{"formula": "CeZr3", "sg": "Pm-3m", "xc": "DFT (LDA)", "density of states at the Fermi level [states/eV per atom]": 1.931, "mean carrier speed at the Fermi energy [10⁵ m/s]": 3.043}
{"formula": "TiCoNi2Al2", "sg": "P3m1", "case": "+2% (0001) biaxial strain", "xc": "DFT-PBE", "density of electronic states g(E) within roughly 0.2 eV on either side of the Fermi level [states/eV per atom]": 0.836, "E(ε) − E(0) [meV/atom]": 10.37, "half-trace of the in-plane stress tensor (compression negative) [GPa]": 6.653}
{"formula": "CsBiF6", "sg": "R-3", "case": "under +5.4% shear between [1-100] and [0001]", "xc": "PET-MAD-S 1.6 (machine-learned potential)", "E(ε) − E(0) [meV/atom]": 0.404, "shear component of the stress tensor [GPa]": 0.172}
{"formula": "Ba2LaTaO6", "sg": "C2/m", "xc": "DFT-PBE", "calculated VBM–CBM gap [eV]": 3.61}
{"formula": "ordered Ga0.5Al0.5P", "sg": "P3m1", "case": "-3% uniaxial strain parallel to [11-20]", "xc": "DFT-PBEsol", "remark": "without LO-TO splitting", "highest Γ-point phonon frequency [1/cm]": 446}
{"formula": "ordered MgSn0.5Ge0.5O3", "sg": "R3", "xc": "DFT (r2SCAN)", "hole effective mass mh* harmonically averaged over directions [m₀]": 2.284}
{"formula": "ordered Ba0.5Ca0.5Si2", "sg": "P2/m", "case": "constrained to the BaSrSi4 lattice", "xc": "DFT-PBEsol", "calculated VBM–CBM gap [eV]": 0.00}
{"formula": "ordered Hf0.5Zr0.5O2", "sg": "P21/c", "xc": "PW91", "remark": "doubtful: it includes the strain energy of another functional's geometry", "formation enthalpy [eV atom⁻¹]": -3.57}
{"formula": "LaB12Sn", "sg": "P4/mmm", "xc": "MACE-MPA-0 (machine-learned potential)", "average volume per atom [Å3/atom]": 10.4}
{"formula": "YAl3O6", "sg": "R3", "case": "ε = -3.6% along [0001], all other strain components zero", "xc": "MACE-MPA-0 (machine-learned potential)", "E(ε) − E(0) [meV/atom]": 12.33, "applied uniaxial stress (σ > 0 for tension) [GPa]": -11.36}
{"formula": "ordered Ba0.5Ca0.5SnO3", "sg": "P4/mmm", "xc": "DFT (LDA)", "calculated direct band gap [eV]": 2.029}
{"formula": "La2Cr2Fe15", "sg": "R-3m", "xc": "DFT-PBE", "cell parameter a [angstrom]": 8.471, "unit-cell edge length c [angstrom]": 12.56}
{"formula": "Ga4NPAs2", "sg": "Pmm2", "xc": "MACE-MPA-0 (machine-learned potential)", "remark": "doubtful: it includes the strain energy of another functional's geometry", "formation enthalpy [eV atom⁻¹]": 0.19}
{"formula": "rock salt MgS", "case": "+3% (001) biaxial strain", "xc": "PBE+D3", "E(ε) − E(0) [meV/atom]": 14.79, "half-trace of the in-plane stress tensor (compression negative) [GPa]": 4.240}
{"formula": "ZnFeNiO4", "sg": "Imma", "case": "biaxially strained by +1% in the (100) plane, cell otherwise fixed", "xc": "DFT-PBE", "average distance from each atom to its closest neighbor [angstrom]": 1.933, "minimum distance from Ni to its nearest neighbors [angstrom]": 1.987, "distance from nickel to the furthest atom in its first coordination sphere [angstrom]": 2.117}
{"formula": "GaSe", "case": "sheet, +4% biaxial strain in its plane", "xc": "DFT (LDA)", "E_vac − E_CBM [eV]": 4.63}